N on O's site near the interface of amorphous HfO2 on amorphous InGaZn4O7 (5.5 Å into the amorphous HfO2 from interface 2, at a site bonded to 4 Hf) was studied in HSE06 (remark: one site in one model; includes a wider rearrangement of the stack; not converged with the cell's size; this method missed its lab check; includes rebonding), where its Franck–Condon (vertical) transition level from charge +4 to +5, above E_v of a-InGaZn4O7 equals 0.57 eV, its reorganization energy in the final charge state, q = +4 → +5 equals 1.76 eV and its configuration-coordinate difference ΔQ between the +5 and +4 charge states equals 11.4 amu^½ Å.

Within optB88-vdW//rev-vdW-DF2, H2 adsorbed on Al/Cu-terminated θ-CuAl2(101) (remark: the same calculation in rev-vdW-DF2 missed its lab check on binding energies) is found to have an adsorption Gibbs free energy ΔG_ads(T, p) at T = 200 °C and p = 10 Pa, harmonic approximation of 0.62 eV, an adsorption Gibbs free energy ΔG_ads(T, p) at T = 300 °C and p = 10 Pa, harmonic approximation of 0.75 eV and an adsorption Gibbs free energy ΔG_ads(T, p) at T = 400 °C and p = 10 Pa, harmonic approximation of 0.88 eV.

Within r2SCAN+rVV10//rev-vdW-DF2, CH3CHC* on Ir(100) (remark: the same calculation in rev-vdW-DF2 missed its lab check) is found to have a formation energy relative to CH4(g) and H2(g) of 1.87 eV.

an intact H2 molecule in the interstitial space of amorphous In–Ga–Zn oxide (In/Ga/Zn = 3/1/1) (mean over sites next to voids) was studied in HSE06 + transition-state theory with r2SCAN prefactors (remark: a learned potential made the glass; not checked against measurements), where its lg of the lowest-barrier H2 hop rate in s⁻¹ at 100 °C and charge 0 equals -1.8, its lg of the lowest-barrier H2 hop rate in s⁻¹ at 250 °C and charge 0 equals 2.2 and its lg of the lowest-barrier H2 hop rate in s⁻¹ at 400 °C and charge 0 equals 4.4.